DFT results

Compound, Space group, Case, Functional, Result
La2CdPtO6, #148, "uniaxial ε_[1-100] = +2.4%, ε_⊥ = 0", GW (G₀W₀@r2SCAN), calculated lowest direct bandgap 3.299 eV
ordered Zr0.5Ti0.5S, #51, -, PBEsol+DMFT, largest lasting magnetic moment of any d shell in the paramagnetic regime 0.212 μB; max. instantaneous d moment 1.629 μB; quasiparticle mass enhancement 1/Z 1.188
Be2Ge2P3Sb, #5, -, DFT-PBEsol, "isotropic shear modulus μ (Hill approximation) 56.35 GPa; E_VRH 136.7 GPa; polycrystalline Poisson's ratio ν (Hill average) 0.213; longitudinal wave speed c_L in a polycrystal 6.114 km/s; speed of sound (shear waves, polycrystal) 3.691 km/s"
ZrPt2Se6, #12, under biaxial strain of +1.2% in the (001) plane, GW (G₀W₀@HSE06), calculated band-gap energy 1.35 eV
ordered Na0.8Li0.2I, #166, -, DFT-PBEsol, formation energy from the elements -1.40 eV atom⁻¹
Y2CuAgSe4, Pm, -, DFT-r2SCAN, volume per atom 24.6 Å^3/atom
1T-HfSe2, #164, -, GLLB-SC, CBM effective mass 0.50 m_e
FeRh2Al, #123, -, SCAN+rVV10, density of states within about 0.2 eV of the Fermi energy 0.437 states/eV per atom; Fermi velocity averaged over the Fermi surface 3.786 10⁵ m/s; spin polarization near the Fermi level -60.63 %; maximum local spin moment 3.380 μB